revPBE+D3(BJ) predicts that SiGeO4 (space group C2221) (remark: doubtful: it includes the strain energy of another functional's geometry) has an energy of mixing from SiO2 and GeO2 in the P41212 structure of 10.97 meV/atom.
MACE-MPA-0 (machine-learned potential) predicts that monoclinic ordered Si$_{0.75}$Ge$_{0.25}$O$_{2}$ (space group #5) has an energy of mixing from SiO2 and GeO2 in the P41212 structure of 3.986 meV/atom.
PBEsol predicts that monoclinic ordered Si$_{0.25}$Ge$_{0.75}$O$_{2}$ (space group #5) (remark: doubtful: it includes the strain energy of another functional's geometry) has an energy of mixing from SiO2 and GeO2 in the P41212 structure of 6.906 meV/atom.